{"compound": "Cd3O2Cl2", "space_group": "P21/c, no. 14", "method": "r2SCAN+rVV10", "crystal density [g/cm^3]": 5.73, "energy relative to competing phases [meV atom⁻¹]": 4, "cohesive energy of the solid [eV atom⁻¹]": 3.12}